Task: estimate the PBEsol result for Al4NP2Sb (space group P-4m2) (ε_biax = +1.6% in the (110) plane).
Answer: energy difference ΔE with respect to the unstrained lattice 4.218 meV/atom, average in-plane normal stress (+ tensile, − compressive) 2.165 GPa and DOS near E_F (about ±0.2 eV) 0.056 states/eV per atom